Calculated properties

| Formula | Functional | Remark | Result |
|---|---|---|---|
| PbSe(110) grown on ZrSe₃(001) | r2SCAN+rVV10 | - | interfacial work of separation 0.308 J m-2; minimum atom–atom distance between film and substrate 3.46 angstrom; interface dipole (ID) -0.0646 eV |
| LaSn₃(110) grown on NbRh₃(110) | r2SCAN+rVV10 | - | interfacial work of separation 3.83 J m-2; minimum atom–atom distance between film and substrate 2.56 angstrom; contact potential Vc 0.0979 eV |
| I4/mmm In(110) on Cmcm TiSi2(021), fit 4 | r2SCAN+rVV10 | - | interfacial work of separation 1.41 J m-2; minimum atom–atom distance between film and substrate 2.66 angstrom; contact potential Vc -0.820 eV |
| Fd-3m ZnCr2O4(100) on Fd-3m Si(100) | r2SCAN+rVV10 | - | interfacial work of separation 2.86 J m-2; minimum atom–atom distance between film and substrate 1.65 angstrom; interface dipole (ID) 0.701 eV |
| tetragonal HfO₂(101) grown on Mg₃Nb₆O₁₁(101̄0) | r2SCAN+rVV10 | - | interfacial work of separation 2.37 J m-2; minimum atom–atom distance between film and substrate 1.97 angstrom; interface dipole (ID) 0.147 eV |
| ZrN(100) grown on δ-NbN(100) | r2SCAN+rVV10 | - | interfacial work of separation 3.29 J m-2; minimum atom–atom distance between film and substrate 2.19 angstrom; contact potential Vc -1.20 eV |
| Fm-3m LaBi(100) on F-43m ZnSe(110) | r2SCAN+rVV10 | this method failed a lab check: work of separation | interfacial work of separation 0.443 J m-2 |
| HfRu(111) grown on CdCl₂(0001) | r2SCAN+rVV10 | this method failed a lab check: work of separation | interfacial work of separation 1.13 J m-2 |